We ran r2SCAN (CP2K, on a learned potential's structure, mesh ang: 28, transmission mesh ang: 130) on a (10-12) grain boundary in Ru with interstitial C at site 1 and substitutional C at the loose site and found that its resistance-area product is 0.801 fΩ m².

When a Σ13(320) grain boundary in Cu with O for its roomy atom and its tight atom taken out is calculated with r2SCAN (CP2K, on a learned potential's structure, mesh ang: 42, transmission mesh ang: 220), the resistance-area product is 0.704 fΩ m².

We ran LDA (CP2K, on a learned potential's structure) on a Σ7(123) grain boundary in Cu with its roomy atom taken out and its tight atom taken out and found that its resistance-area product is 0.156 fΩ m².

We ran LDA (SIESTA, on a learned potential's structure, single-ζ) on the sulfur-substituted Σ5(210) grain boundary in copper (roomy site) and found that its resistance-area product is 0.831 fΩ m².